- amorphous Cu56B22P22: DFT-r2SCAN (remark: a learned potential made the glass) harmonic heat capacity (500 K) 0.519 J/(g K), harmonic heat capacity (600 K) 0.529 J/(g K)